First-principles data

PdMo4P5 in P6_3/mmc was studied in r²SCAN, where its atomic volume equals 15 Å^3/atom. Within r2SCAN+rVV10, TlKGe in P6_3/mmc is found to have an atomic volume of 32 Å^3/atom. Within r2SCAN+rVV10, Ba3PI3 in Pm-3m is found to have an atomic volume of 45 Å^3/atom. Within r2SCAN+rVV10, SnTl2O3 in Pnma is found to have an atomic volume of 21 Å^3/atom. CaMgCd2 in Fm-3m was studied in r²SCAN, where its atomic volume equals 24 Å^3/atom. Within r²SCAN, SbB3O6 in C2 is found to have an atomic volume of 11 Å^3/atom. AuLi3O2 in Fmmm was studied in r²SCAN, where its atomic volume equals 12 Å^3/atom. Ta4SiP in P4/mcc was studied in GGA-PBEsol, where its atomic volume equals 16 Å^3/atom.